Computed values

fluorinated α-Al2O3(0001), with 15.3 bridging F per nm², recoil ejection of Al from the surface, kick along the outward normal to the Al atom, which has 6 Al-O bonds to the surface and lies 2.89 Å below the highest atom, 1.37 nm² cell at 0 K / r²SCAN (remark: not checked against measurements) / frozen-geometry removal energy E_rem of neutral Al 17.98 eV
reconstructed OH-terminated amorphous SiO2 after addition of HCl at 1.4 per nm², recoil ejection of SiCl(OH) from the surface, whole SiCl(OH) group kicked along the outward surface normal, 2 Si–O bonds to the surface, group's Si atom 2.65 Å below the topmost atom, 1.45 nm² cell, 0 K / PBEsol on r2SCAN geometries (remark: not checked against measurements; a learned potential made the glass) / frozen-geometry removal energy E_rem of neutral SiCl(OH) 11.00 eV
initially bare Si(111), with adatoms and rest atoms (2×2), then modified (added H: 1.3 per nm²), recoil ejection of SiH from the surface, outward momentum normal to the surface imparted to the entire SiH moiety, attached via 3 Si–Si bonds with its Si lying 1.49 Å beneath the topmost atom, 1.54 nm² simulation cell, 0 K / r²SCAN (remark: this method missed its lab check on differences between elements' cohesive energies) / frozen-geometry removal energy E_rem of neutral SiH 6.97 eV
Ge(100)-(2×1), with one H on each dimer atom, recoil ejection of H from the surface, kick 25° from the outward normal at a random open azimuth to the H atom, which has 1 H-Ge bond to the surface and is outermost, 1.28 nm² cell at 0 K / r2SCAN+rVV10 on r2SCAN geometries (remark: the same calculation in r2SCAN missed its lab check on differences between elements' cohesive energies) / frozen-geometry removal energy E_rem of neutral H 3.17 eV
fluorinated MgO(111), with 13.1 bridging F per nm², recoil ejection of O from the surface, outward normal impulse on the oxygen atom, bound to the surface via 6 magnesium neighbors and recessed 2.18 Å from the highest atom, 0.91 nm² simulation cell at 0 K / RPBE on r2SCAN geometries (remark: not checked against measurements) / frozen-geometry removal energy E_rem of neutral O 9.21 eV
reconstructed OH-terminated amorphous InGaZnO4 after addition of HCl at 1.7 per nm², recoil ejection of Cl from the surface, T = 0 K, cell area A = 1.16 nm², outward recoil ⊥ surface, outermost Cl bound to 1 surface Ga / RPBE on r2SCAN geometries (remark: not checked against measurements; a learned potential made the glass) / frozen-geometry removal energy E_rem of neutral Cl 4.16 eV
MoS2 monolayer with 1.4 added F atoms/nm², recoil ejection of F from the surface, T = 0 K, cell area A = 1.40 nm², outward recoil ⊥ surface, outermost F bound to 1 surface S / r²SCAN (remark: not checked against measurements) / frozen-geometry removal energy E_rem of neutral F 2.42 eV
rearranged form of bare β-Ga2O3(010), then modified (O replaced by 2 Cl: 0.7 per nm²), recoil ejection of Cl from the surface, primary knock-on atom Cl in the topmost position, 2 Cl–Ga bonds to the slab, directed along the normal toward vacuum, 1.37 nm² cell, 0 K / r²SCAN (remark: not checked against measurements) / frozen-geometry removal energy E_rem of neutral Cl 4.64 eV
fluorinated monoclinic ZrO2(-111), with 18.0 F per nm², recoil ejection of ZrF from the surface, kick along the outward normal to the group ZrF as a whole, which has 3 Zr-O and 4 Zr-F bonds to the surface and whose Zr lies 1.80 Å below the highest atom, 1.33 nm² cell at 0 K / HSE06 on r2SCAN geometries (remark: not checked against measurements) / frozen-geometry removal energy E_rem of neutral ZrF 19.88 eV
(-111) surface of monoclinic HfO2, hydroxylated with 2.3 terminal and 2.3 bridging OH groups per nm², after addition of 0.8 HCl per nm², recoil ejection of HfCl from the surface, whole HfCl group kicked along the outward surface normal, 6 Hf–O bonds to the surface, group's Hf atom 2.41 Å below the topmost atom, 1.31 nm² cell, 0 K / RPBE on r2SCAN geometries (remark: not checked against measurements) / frozen-geometry removal energy E_rem of neutral HfCl 18.76 eV
pristine TiN(100) after an uptake of 8.4 O atoms nm⁻², recoil ejection of TiO from the surface, outward normal recoil on the TiO moiety as a whole, bridging ligands shared with neighbours included, surface coordination 5 Ti-N/1 O-Ti, Ti 1.80 Å down from the highest atom, 0.71 nm² surface cell, 0 K / RPBE on r2SCAN geometries (remark: not checked against measurements) / frozen-geometry removal energy E_rem of neutral TiO 8.56 eV
chlorinated rutile TiO2(110), with 2.6 terminal Cl and 2.6 bridging Cl per nm², recoil ejection of O from the surface, outward normal impulse on the oxygen atom, bound to the surface via 2 titanium neighbors and recessed 1.26 Å from the highest atom, 1.15 nm² simulation cell at 0 K / r²SCAN (remark: not checked against measurements) / frozen-geometry removal energy E_rem of neutral O 7.87 eV
NH2- and NH-bearing amorphous Si3N4 in reconstructed form, with HCl added at 3.4 per nm², recoil ejection of Cl from the surface, kick along the outward normal to the Cl atom, which has no covalent bonds to the surface and lies 1.36 Å below the highest atom, 1.16 nm² cell at 0 K / r²SCAN (remark: not checked against measurements; it's an ion on the surface but leaves neutral, so this includes moving an electron; a learned potential made the glass) / frozen-geometry removal energy E_rem of neutral Cl 5.31 eV
clean Al(111) + 10.9 F/nm², recoil ejection of AlF from the surface, kick along the outward normal to the group AlF as a whole with ligands that it shared with its neighbours, which has 6 Al-Al and 1 F-Al bonds to the surface and whose Al lies 4.28 Å below the highest atom, 0.83 nm² cell at 0 K / PBEsol on r2SCAN geometries (remark: the same calculation in r2SCAN missed its lab check on differences between elements' cohesive energies) / frozen-geometry removal energy E_rem of neutral AlF 4.42 eV
clean Mo(110) + 7.2 Cl/nm², recoil ejection of Cl from the surface, primary knock-on atom Cl in the topmost position, 3 Cl–Mo bonds to the slab, directed along the normal toward vacuum, 0.84 nm² cell, 0 K / r2SCAN+rVV10 on r2SCAN geometries (remark: the same calculation in r2SCAN missed its lab check on differences between elements' cohesive energies) / frozen-geometry removal energy E_rem of neutral Cl 4.37 eV
clean Cu(111) + 1.5 O/nm², recoil ejection of O from the surface, primary knock-on atom O in the topmost position, 3 O–Cu bonds to the slab, directed along the normal toward vacuum, 0.66 nm² cell, 0 K / RPBE on r2SCAN geometries (remark: the same calculation in r2SCAN missed its lab check on differences between elements' cohesive energies) / frozen-geometry removal energy E_rem of neutral O 4.19 eV